| compound | symmetry | case | theory | Seebeck coefficient (1e+18 cm⁻³ doping, 600 K) [uV/K] | Seebeck coefficient (1e+19 cm⁻³ doping, 600 K) [uV/K] | Seebeck coefficient (1e+20 cm⁻³ doping, 600 K) [uV/K] | Seebeck coefficient (1e+21 cm⁻³ doping, 600 K) [uV/K] |
|---|---|---|---|---|---|---|---|
| AgZnF3 | #221 | holes | r²SCAN with spin–orbit coupling | 786 | 588 | 389 | 192 |
| Na2Mg(SO3)2·2H2O | #2 | electron carriers | HSE06 with spin–orbit coupling | -627 | -429 | -239 | -94 |
| NbRhSi | #62 | electron carriers | HSE06 with spin–orbit coupling | 9 | 9 | 8 | -10 |
| La5GaSe8 | #82 | electron carriers | HSE06 with spin–orbit coupling | -538 | -343 | -174 | -106 |